LDA run on ZnInF6 (space group R-3), (11-20) surface, 13.2 Å film finished: work function φ = 10.25 eV
GGA-PBEsol run on FeCo4Pt (space group P6/mmm), (10-10) surface, 3.5 Å film finished: surface energy = 2.55 J m⁻²
r²SCAN run on monoclinic C3 Lu3 Sc1 (space group Cc, no. 9) finished: V/N = 15.1 Å^3/atom
r²SCAN run on tetragonal Cu2 Gd1 O4 (space group I4_1/a, no. 88), neutral gadolinium vacancy (VGd), 28-atom cell finished: mean density of states in a window of roughly ±0.4 eV centred on EF = 0.272 states/eV per atom, electron spin polarization in an energy window around EF = 29.86 %, net spin magnetization integrated over the cell = 21.95 μB, maximum local spin moment = 6.945 μB
GGA-PBEsol run on monoclinic Ag1 Cu1 Pt10 (space group Cm, no. 8) finished: heat of formation = 0.04 eV/atom
GGA-PBEsol run on orthorhombic Ag7 Co1 (space group Fmmm, no. 69) finished: unit cell dimension a = 5.739 angstrom, lattice parameter b = 5.721 angstrom, lattice parameter c = 15.58 angstrom, calculated density = 10.57 g cm⁻³, nearest-neighbor distance averaged over all atoms = 2.785 angstrom, mean interatomic distance between cobalt and its 12 nearest neighbouring atoms = 2.795 angstrom
vdW-DF3-opt1 run on Ti4Ru5Al (space group P4/mmm), (101) surface, 11.9 Å film finished: work function φ = 3.84 eV
PET-OMat-S (machine-learned potential) run on rhombohedral C2 Cr1 Ta1 V1 (space group R3m, no. 160) finished: heat of formation = -0.39 eV/atom
PET-OMat-S (machine-learned potential) run on trigonal Hf1 P2 Sb2 Zr3 (space group P3m1, no. 156), (11-20) facet, 9.5 Å film finished: surface energy = 1.45 J m⁻²
LDA run on Al2PSb (space group R-3m) finished: mean density of states in a window of roughly ±0.4 eV centred on EF = 0.348 states/eV per atom
GGA-PBEsol run on HfZr3 (space group Pmm2), neutral Zr vacancy (site 3 of 3), 32-atom cell, Hf-rich finished: energy of formation = 2.25 eV
r²SCAN run on orthorhombic Rh1 Ta6 Zr2 (space group Immm, no. 71) finished: mean density of states in a window of roughly ±0.4 eV centred on EF = 1.043 states/eV per atom, energy of mixing ΔE_mix (reference states: Zr8Rh and Ta8Rh, both in space group I4/mmm) = 114.1 meV per atom
r²SCAN run on Cu4Zn2SiGeS8 (space group C2) (remark: doubtful: it includes the strain energy of another functional's geometry) finished: energy of mixing ΔE_mix (reference states: Cu2ZnGeS4 and Cu2ZnSiS4, both in space group I-4) = 1.145 meV per atom
HSE06 run on orthorhombic Al2 Ru3 Ti1 (space group Cmmm, no. 65), (010) facet, 6.3 Å film finished: calculated VBM–CBM gap = 0.00 eV
r²SCAN+D4 run on LaAg2Al2 (space group I4/mmm) finished: heat of formation = -0.36 eV/atom
HSE06 run on trigonal Ca1 O3 Zn2 (space group P3m1, no. 156) finished: calculated largest eigenvalue gap in the neighborhood of the Fermi level = 2.794 eV, calculated electronic gap between occupied and empty levels = 2.794 eV
GGA-PBEsol run on MnZrS3 (space group P21/m) finished: heat of formation = -1.15 eV/atom
SevenNet-l3i5 (machine-learned potential) run on SrPdNiSb2 (space group P4/nmm), (100) surface, 9.0 Å film finished: surface energy = 0.48 J m⁻²
HSEsol run on double perovskite Ca2NiWO6 finished: net magnetic moment μ = 0.20 μB/atom
r²SCAN run on tetragonal Bi1 Ga1 Pd2 Ti2 (space group I-42d, no. 122), neutral titanium-on-palladium antisite defect (TiPd), 24-atom cell, from the pure elements finished: energy of formation = 2.90 eV
r²SCAN run on rhombohedral Al1 C3 Ru1 Ti5 (space group R3m, no. 160), silicon-on-carbon substitution (SiC) (site 3 of 3), 1 in 12 finished: mean density of states in a window of roughly ±0.4 eV centred on EF = 0.456 states/eV per atom
HSE06 run on Cd4Se3Te (space group R3m), (11-20) surface, 6.6 Å film finished: surface energy = 0.30 J m⁻²
LDA run on orthorhombic Pb1 Rb2 Te2 (space group Ibam, no. 72), indium-on-lead substitution (InPb), 1 in 6 (remark: doubtful: the moment doesn't fit the electron count, so bands are partly filled on this k-mesh) finished: net spin magnetization integrated over the cell = 0.788 μB, maximum local spin moment = 0.196 μB
GGA-PBEsol run on La2AgP2O (space group C2/m), (110) surface, 4.0 Å film finished: surface energy = 0.86 J m⁻²